Calculated properties

We ran r²SCAN+rVV10 on the band of the Sb-H stretch of SbH2 bonded to Si (2 modes per cell) at the reacting site after the step SbH3(g) → SbH2* + H* (at two bonded surface atoms (bare Si and bare Si)) on otherwise H-terminated Si(110) (1.3 nm² cell) (remark: not checked against measurements; this method's intensities are noisy on Si and Ge, and weak ones by twofold or more; the product may have lower forms) and found that its IR band intensity per simulation cell (electric field along the surface normal) is 27 km/mol.
When the band of the Si-O stretch of OH bonded to Si (mixed with the motion of the slab's own bonds; 3 modes per cell) on amorphous SiO<sub>2</sub> slab bearing 4.1 OH per square nanometer of surface (1.5 nm² cell) is calculated with r²SCAN+rVV10 (remark: not checked against measurements; one small patch, and a learned potential made the glass), the IR band intensity per simulation cell (electric field along the surface normal) is 50 km/mol.